First-principles data

r²SCAN+rVV10 gives As2Se2S (P21/m, No. 11) a calculated E_g (direct) of 0.61 eV. r2SCAN predicts that LiWN2 (P63/mmc, No. 194) has an incompressibility of 181 GPa. HSE06 gives zinc disulfate (P1, No. 1) a calculated E_g (direct) of 6.81 eV, a D_calc of 2.81 g/cm³ and an energy above the convex hull of competing phases of 36 meV/atom. r²SCAN+rVV10 predicts that LaPtSi (P4/nmm) has an E_f of -1.00 eV/atom.